DFT results

LiNbSeS (space group #160) was studied in r2SCAN+rVV10, where its volume equals 16.9 Å³/atom. K2Ca6As (space group P-3m1) was studied in r2SCAN+rVV10, where its computed band gap equals 0.00 eV. Within r²SCAN, GdAg$_8$CuHg$_{14}$Ga$_8$S$_{32}$ (space group #81) (remark: the magnetic order is undecided) is found to have a largest atomic moment of 6.97 μB, a magnetisation of 0.05 T and a lead of parallel spins over the best other order of 0.0 meV per magnetic atom. Within vdW-DF3-opt2, Ba$_2$ZrSe$_2$S$_2$ (space group #139) is found to have a volume of 28.7 Å³/atom. Within r2SCAN+U with 2 eV on Cr, CrNbMo$_2$O$_{10}$ (space group #11) (u: Cr 2) is found to have an overpotential of oxygen evolution of 0.49 V, a free energy of the step from OH to O of 1.53 eV and a free energy of adsorbed OH of 1.72 eV. Sr$_5$Ir$_2$O$_9$ (space group #150) was studied in r²SCAN, where its density equals 6.95 g/cm³, its energy above competing phases equals 22 meV/atom and its cohesive energy equals 5.33 eV/atom. Within r2SCAN+rVV10, the (113) surface of tantalum monosulfide (space group #129) is found to have a surface energy of 0.51 J/m2. Cr$_8$Se$_{13}$ (space group #2) was studied in r²SCAN, where its bulk modulus equals 56 GPa. Mg6CdMnGa8Al8O32 (space group P1) was studied in HSE06, where its computed band gap equals 2.89 eV. Bi$_2$GeO$_4$(SO$_4$) (space group #82) was studied in HSE06, where its formation energy equals -1.34 eV/atom. Zn$_8$Be$_8$Ge$_{15}$OsN$_{32}$ (space group #81) was studied in B3LYP, where its computed band gap with spin-orbit coupling equals 2.17 eV, its density equals 5.70 g/cm³ and its energy above competing phases equals 91 meV/atom. CsSc$_4$Se$_6$ (space group #25) was studied in r²SCAN, where its formation energy equals -1.93 eV/atom. ordered Zr$_{0.8}$Ti$_{0.2}$N (space group #87) was studied in r²SCAN, where its shear modulus equals 159 GPa and its Young's modulus equals 396 GPa. Within r2SCANh, PdTiTa$_2$(PO$_4$)$_6$ (space group #146) is found to have a formation energy of -2.49 eV/atom. AlMo(PO4)3 (space group P21/c) was studied in r²SCAN, where its bulk modulus equals 66 GPa. Pd2Ag3 (space group Immm) was studied in r2SCAN+rVV10, where its volume equals 15.9 Å³/atom.